* Sr2TlSbO6 in R-3, no. 148, neutral Sr monovacancy, 30-atom simulation cell, with respect to the elemental phases: DFT-HSE06 (remark: doubtful: it includes the strain energy of another functional's geometry) E_f 10.67 eV
* Sc8GeAs5 in I-4, no. 82: DFT-r2SCAN DOS within ~0.4 eV of EF 0.859 states/eV per atom